First-principles data

[PET-OMAD-S (machine-learned potential)] PtCuSn6 [R-3]: bulk elastic modulus = 67 GPa
[MACE-MPA-0 (machine-learned potential)] ordered FeIr2Ga0.5Al0.5 [P4/mmm, tetragonal]: bulk elastic modulus = 242 GPa